Computed values

crystal & system & theory & remark & initial-state ΔBE(In 1s) vs. the In mean in the defect-free film [eV] & initial-state chemical shift of the In 1s XPS binding energy from the same atom's defect-free value [eV] \\
\hline
amorphous InGaZnO₄ generated with a cooling rate of 270 K/ps & In atom (bonded to 6 O; 2.59 Å from the defect) at an O vacancy holding two H (charge +2; as one H on metal and a hydroxyl; the missing O was bonded to 2 In and 2 Zn; nearest metals Zn at 1.7 Å, Zn at 1.9 Å, In at 2.9 Å, In at 3.4 Å and Ga at 3.5 Å) & r2SCAN & not checked against measurements; a learned potential made the glass; includes a lasting rearrangement of the glass; without the cell's charged background, about 0.2 eV higher per unit of positive charge; with the core hole its sign may differ & 0.08 & 0.23 \\